Simulation summary

HISS predicts that Sn_Ga near the a-Al2O3/a-InGa3Zn2O8 interface (depth in a-InGa3Zn2O8 = 6.3 Å, relative to interface 1) (remark: one site in one model; shallow levels aren't counted) has a charge state stable throughout the band gap of amorphous InGa3Zn2O8 of 1 e. HISS predicts that Si_Ga with added H near the a-HfO2/a-InGa3Zn2O8 interface (depth in a-InGa3Zn2O8 = 3.0 Å, relative to interface 1) (remark: one site in one model; shallow levels aren't counted) has a charge state stable throughout the band gap of amorphous InGa3Zn2O8 of 2 e.